At the rev-vdW-DF2 level, a neutral Sc vacancy in ScGe2SbTe5 in P3m1 (36-atom cell) shows a mean outward shift of the defect site's first shell of neighbours of -0.051 Å and a largest shift of a host atom of 0.692 Å.

At the HSE03 level, a freestanding sheet of AlGa5Se3S3 (remark: doubtful) shows an ionization energy of 5.91 eV.

According to HSE06@PBE, the (010) ordered GeS0.2Te0.8 surface in Cm (6.1 Å thick layer) has an electron affinity of 4.09 eV.

At the PBEsol level, a neutral As vacancy (next to 4 In) in In2GaAs3 in I-4m2 (30-atom cell) shows a mean outward shift of the defect site's first shell of neighbours of -0.413 Å and a largest shift of a host atom of 0.479 Å.